tetragonal Ti2Mn2Ir2GaGe (space group P-4m2) / r²SCAN with spin–orbit coupling / MAE per unit volume -6.25 MJ/m³ / MCA energy -2.2 meV per magnetic atom
monoclinic Cr2Pd5Pt5 (space group C2/m) / DFT (r2SCAN) / Bader volume averaged over Cr sites 9.8 Å3 / Bader volume averaged over Pd sites 14.6 Å3 / Bader volume averaged over Pt sites 17.1 Å3
Cs2TaSeBr5 (space group I4mm) / r²SCAN+rVV10 shifted to the HSE06 gap / long-wavelength refractive index 2.06 / electronic contribution to the dielectric constant 4.24 / n at 589 nm 2.18 / zero-frequency electronic birefringence Δn(0) 0.162 / Δn(589 nm) 0.234 / E_onset (direct absorption, α = 1/μm) 3.14 eV
ICl3 (space group P-1) / r²SCAN+rVV10 / nearest-neighbour bond length d(I–Cl) 2.37 Å
monoclinic C2H8CdCl3N (space group P21/c) / r²SCAN+rVV10 / mean Bader effective charge QB of N -1.10 e / mean Bader effective charge QB of H 0.18 e / mean Bader effective charge QB of Cd 1.20 e / mean Bader effective charge QB of C 0.26 e / mean Bader effective charge QB of Cl -0.68 e
monoclinic Cu6Zn5Ge (space group P2/m) / DFT (r2SCAN) / ε2^inter(0.5 eV) 109 / ε2^inter(0.75 eV) 50 / ε2^inter(1 eV) 30 / ε2^inter(1.25 eV) 24 / ε2^inter(1.5 eV) 22 / ε2^inter(2 eV) 14
monoclinic La8In (space group C2/m) / DFT (r2SCAN) / ħω_p (intraband, unscreened) 2.84 eV / smallest principal value of unscreened ħω_p 2.63 eV / lowest volume plasmon energy Ep 9.55 eV / plasmonic figure of merit −ε′/ε″ at 633 nm 0.62 / αs (opaque sample) 29 % / daylight transmission at 10 nm thickness 19 %
ThCF (space group C2/m) / hybrid DFT (HSE06) / calculated VBM–CBM gap 0.0 eV